Computed values

Crystal & Symmetry & Method & Theoretical bandgap energy [eV] & experiment \\
\hline
ScAgSe2 & R3m, #160 & PBEsol & 0.66 & - \\
SC16 GaAs & - & BEEF-vdW & 0.00 & GaAs (sphalerite, F-43m): band gap 1.43 eV (at Γ) \\